DFT results

## fluorine interstitial (F_i) in a-InGaZnO<sub>4</sub> quenched at a rate of 270 K/ps, at a site where it rests at charge -1 as a fluoride ion, with F bonded to Ga at 2.02 Å, In at 2.32 Å, Fermi level at the conduction band minimum, against ½F2
HSE06 (relaxed in HSE06) results
remark: a learned potential made the glass; not checked against measurements; one site in one model
formation energy of the defect in the -1 charge state: -3.04 eV

## MoO2(CH3)F adsorbed on Mo(110)
r2SCAN+rVV10//rev-vdW-DF2 results
remark: the same calculation in rev-vdW-DF2 missed its lab check
formation energy (reference states: Mo(s), CH<sub>4</sub>(g), HF(g), H<sub>2</sub>O(g), H<sub>2</sub>(g)): -3.38 eV

## single N-for-O substitution in an amorphous oxide with cation composition In:Ga:Zn = 5:1:3, at an O site originally bonded to Zn at 2.06 Å, In at 2.09 Å, In at 2.12 Å, In at 2.46 Å, Fermi level at the conduction band minimum, against ½N2 and ½O2
hybrid DFT (HSE06) results
remark: a learned potential made the glass; not checked against measurements, and a related check on crystals missed; a single hole may be bound too weakly; one site in one model
formation energy of the defect in the 0 charge state: 4.60 eV

## CH<sub>3</sub>CH<sub>2</sub>CH<sub>2</sub>/β-Mo<sub>2</sub>N(001) (mixed Mo/N termination)
rev-vdW-DF2 results
remark: this method missed its lab check
formation energy (reference species: CH<sub>4</sub>(g), H<sub>2</sub>(g)): 1.29 eV

## interstitial H near the interface of amorphous HfO2 on amorphous InGaZnO4, 5.2 Å into the amorphous HfO2 from interface 1, bonded to 1 O at charge +1, bonded to 2 Hf at charge -1, Fermi level at the VBM of amorphous InGaZnO4, against H2 molecules
HISS results
remark: one site in one model; not checked against measurements
formation energy, charge state +1: -4.86 eV

## cyclic C(CHC)CCHCHCH adsorbed on the Rh(211) surface
r2SCAN+rVV10//rev-vdW-DF2 results
remark: the same calculation in rev-vdW-DF2 missed its lab check; the slab's lower magnetic state isn't used
formation energy (reference species: CH<sub>4</sub>(g), H<sub>2</sub>(g)): 7.21 eV

## CH<sub>2</sub>C(CH)CH<sub>2</sub> surface species on a RuAl(100) slab with aluminum termination
optB88-vdW//rev-vdW-DF2 results
remark: the same calculation in rev-vdW-DF2 missed its lab check
formation energy (reference species: CH<sub>4</sub>(g), H<sub>2</sub>(g)): 3.36 eV

## substitutional N on the O site in amorphous Ga-Zn-O (Ga:Zn = 1:1), at an O site originally bonded to Ga at 1.91 Å, Zn at 1.98 Å, Zn at 2.00 Å, Zn at 2.02 Å, Fermi level at the conduction band minimum, against ½N2 and ½O2
HISS results
remark: a learned potential made the glass; not checked against measurements, and a related check on crystals missed; a single hole may be bound too weakly; one site in one model
formation energy of the defect in the 0 charge state: 5.02 eV

## aluminum adatom on the (10-11) surface of ruthenium
r2SCAN+rVV10//rev-vdW-DF2 results
remark: the same calculation in rev-vdW-DF2 missed its lab check
E<sub>f</sub> vs. bulk Al: -1.55 eV

## Al(C<sub>2</sub>H<sub>5</sub>)F(ads) on IrAl(110) with Al/Ir termination
optB88-vdW//rev-vdW-DF2 results
remark: the same calculation in rev-vdW-DF2 missed its lab check
reaction energy to form it from solid aluminum and gaseous CH<sub>4</sub>, HF and H<sub>2</sub>: -2.29 eV

## single F-for-O substitution in an amorphous oxide with cation composition In:Ga:Zn = 5:1:6, at an O site originally bonded to In at 1.99 Å, In at 2.19 Å, In at 2.20 Å, In at 2.24 Å, Fermi level at the conduction band minimum, against ½F2 and ½O2
hybrid DFT (HSE06) results
remark: a learned potential made the glass; not checked against measurements; one site in one model
formation energy of the defect in the +1 charge state: -0.76 eV
formation energy of the defect in the -1 charge state: 0.28 eV

## fluorine incorporated in place of oxygen in the amorphous In<sub>2</sub>O<sub>3</sub> network, at an O site originally bonded to In at 2.04 Å, In at 2.05 Å, In at 2.10 Å, Fermi level at the conduction band minimum, against ½F2 and ½O2
HISS results
remark: a learned potential made the glass; not checked against measurements; one site in one model; may include the glass's own relaxation
formation energy of the defect in the +1 charge state: -0.85 eV

## Hf(NH)I<sub>2</sub>(ads) on HfN(100) with Hf/N termination
r2SCAN+rVV10//rev-vdW-DF2 results
remark: the same calculation in rev-vdW-DF2 missed its lab check; the program warned about an electronic state
reaction energy to form it from solid hafnium and gaseous HI, NH<sub>3</sub> and H<sub>2</sub>: -6.70 eV

## SiH2OC(CH3)(CHC(CH3)(O)) adsorbed on Si-terminated CoSi2(111)
RPBE//rev-vdW-DF2 results
remark: the same calculation in rev-vdW-DF2 missed its lab check
ΔE<sub>f</sub> [CH<sub>4</sub>(g)/H<sub>2</sub>O(g)/SiH<sub>4</sub>(g)/H<sub>2</sub>(g) reference]: 5.97 eV

## Ti(C<sub>6</sub>H<sub>6</sub>)/C54-TiSi<sub>2</sub>(111) (Si-terminated, Si precoverage 17.6 nm⁻²), 1.82 nm² cell
optB88-vdW//rev-vdW-DF2 results
remark: the same calculation in rev-vdW-DF2 missed its lab check on clean surfaces; the surface itself rearranges; the layer rearranges into a lower form than its reference; an adsorbed state may be short-lived; the layer is metastable
E<sub>form</sub> (ref. Ti(s), CH<sub>4</sub>(g), H<sub>2</sub>(g)): 3.96 eV

## C in place of Si close to the boundary between the SiO<sub>2</sub> film and the 4H-SiC(1-100) substrate, 2.0 Å into the 4H-SiC from interface 1, at a site bonded to 4 C, Fermi level at the VBM of 4H-SiC, against graphite and Si
HISS results
remark: one site in one model; not checked against measurements
formation energy, charge state +1: 4.02 eV
formation energy, charge state 0: 4.81 eV
formation energy, charge state -1: 8.20 eV
formation energy, charge state -2: 12.22 eV

## substitutional F on the O site in amorphous Ga-Zn-O (Ga:Zn = 5:1), at an O site originally bonded to Ga at 1.81 Å, Ga at 1.87 Å, Ga at 1.96 Å, Fermi level at the conduction band minimum, against ½F2 and ½O2
hybrid DFT (HSE06) results
remark: a learned potential made the glass; not checked against measurements; one site in one model
formation energy of the defect in the +1 charge state: -0.14 eV

## interstitial N<sub>2</sub> molecule in a-InGaZnO of composition In:Ga:Zn = 2:1:1, at a site beside a void where it rests at charge 0 as an N2 molecule, with N bonded to no metal, and N bonded to no metal, Fermi level at the conduction band minimum, against N2 gas
DFT (r2SCAN) results
remark: a learned potential made the glass; not checked against measurements; without dispersion; one site in one model
formation energy of the defect in the 0 charge state: -0.10 eV

## an O vacancy near the interface of SiO2 on Si(110), 5.5 Å into the amorphous SiO2 from interface 2, at a site bonded to 2 Si, Fermi level at the VBM of Si, against O2 molecules
HISS results
remark: one site in one model; not checked against measurements
formation energy, charge state +1: 7.68 eV
formation energy, charge state 0: 6.53 eV

## Al(N(CH3)2) adsorbed on W(110)
r2SCAN+rVV10//rev-vdW-DF2 results
remark: the same calculation in rev-vdW-DF2 missed its lab check
reaction energy to form it from solid aluminum and gaseous CH<sub>4</sub>, NH<sub>3</sub> and H<sub>2</sub>: 0.09 eV

## CH<sub>2</sub>N surface species on a NiSi<sub>2</sub>(111) slab with silicon termination
RPBE//rev-vdW-DF2 results
remark: the same calculation in rev-vdW-DF2 missed its lab check
formation energy w.r.t. CH<sub>4</sub>(g) + NH<sub>3</sub>(g) + H<sub>2</sub>(g): 2.04 eV

## cyclo[C(CH<sub>2</sub>CH<sub>3</sub>)(Si)CHCHCHCH] adsorbate on the Ni-terminated δ-Ni<sub>2</sub>Si(100) facet (axes b < a < c)
r2SCAN+rVV10//rev-vdW-DF2 results
remark: the same calculation in rev-vdW-DF2 missed its lab check
formation energy w.r.t. CH<sub>4</sub>(g) + SiH<sub>4</sub>(g) + H<sub>2</sub>(g): 5.28 eV

## chlorine interstitial defect in a-In-Zn-O, In/Zn = 1/2, at a site where it rests at charge -1 as a chloride ion, with Cl bonded to In at 2.64 Å, Zn at 2.82 Å, In at 2.89 Å, Fermi level at the conduction band minimum, against ½Cl2
hybrid DFT (HSE06) results
remark: a learned potential made the glass; not checked against measurements; one site in one model
formation energy of the defect in the -1 charge state: -0.66 eV

## interstitial H near the interface of amorphous HfO2 on amorphous In3GaZn2O8, 1.7 Å into the amorphous HfO2 from interface 1, bonded to 1 O at charge +1, bonded to 1 In + 1 Zn at charge -1, Fermi level at the VBM of amorphous In3GaZn2O8, against H2 molecules
DFT (r2SCAN) results
remark: one site in one model; not checked against measurements
formation energy, charge state +1: -2.03 eV

## Cl on O's site in amorphous In-Ga-Zn oxide (In:Ga:Zn = 1:1:4), at an O site originally bonded to Ga at 1.82 Å, Zn at 1.90 Å, Zn at 1.94 Å, Fermi level at the conduction band minimum, against ½Cl2 and ½O2
HISS results
remark: a learned potential made the glass; not checked against measurements; one site in one model
formation energy of the defect in the +1 charge state: 2.06 eV
formation energy of the defect in the -1 charge state: 2.19 eV

## oxygen vacancy near the a-Al<sub>2</sub>O<sub>3</sub>/a-SiO<sub>2</sub> interface, 0.1 Å into the amorphous SiO2 from interface 2, at a site bonded to 1 Al + 1 Si, Fermi level at the VBM of amorphous Al2O3, against O2 molecules
HISS results
remark: one site in one model; includes a wider rearrangement of the stack; not checked against measurements
formation energy, charge state +1: 3.58 eV

## Ru vacancy in amorphous Ru<sub>72</sub>B<sub>28</sub>, mean over sites
DFT (r2SCAN) results
remark: not checked against measurements; a learned potential made the glass; sites were chosen for an easy hop of the host's atom
formation energy under Ru-rich conditions (μ_Ru set to bulk Ru): 1.41 eV

## SiH<sub>3</sub>SiH* on tetragonal MoSi<sub>2</sub>(110) (Mo/Si termination)
rev-vdW-DF2 results
remark: this method missed its lab check
formation energy (reference species: SiH<sub>4</sub>(g), H<sub>2</sub>(g)): -1.89 eV

## CH<sub>3</sub>CH(CH<sub>3</sub>)NC(CH<sub>3</sub>)NC(CH)CH<sub>3</sub>(ads) on CoSi(100) with Co/Si termination
optB88-vdW//rev-vdW-DF2 results
remark: the same calculation in rev-vdW-DF2 missed its lab check
formation energy w.r.t. CH<sub>4</sub>(g) + NH<sub>3</sub>(g) + H<sub>2</sub>(g): 6.28 eV

## substitutional N on the O site in amorphous In-Ga-O (In:Ga = 2:1), at an O site originally bonded to In at 2.08 Å, In at 2.14 Å, In at 2.15 Å, In at 2.40 Å, Fermi level at the conduction band minimum, against ½N2 and ½O2
hybrid DFT (HSE06) results
remark: a learned potential made the glass; not checked against measurements, and a related check on crystals missed; a single hole may be bound too weakly; one site in one model
formation energy of the defect in the 0 charge state: 4.77 eV

## an O vacancy in amorphous In-Ga-Zn oxide (In:Ga:Zn = 1:3:6), mean over 3 sites with 4 Zn around the O site, Fermi level at the conduction band minimum, against ½O2
hybrid DFT (HSE06) results
remark: a learned potential made the glass; not checked against measurements
formation energy of the defect in the +2 charge state: 4.66 eV

## interstitial H near the interface of orthorhombic Hf0.5Zr0.5O2(100) on amorphous SiO2, 2.8 Å into the amorphous SiO2 from interface 2, bonded to 1 O at charge +1, bonded to 1 Si + 1 Zr at charge -1, Fermi level at the VBM of orthorhombic Hf0.5Zr0.5O2, against H2 molecules
hybrid DFT (HSE06) results
remark: one site in one model; its depth differs with its charge; not checked against measurements
formation energy, charge state +1: -2.82 eV
formation energy, charge state -1: 4.61 eV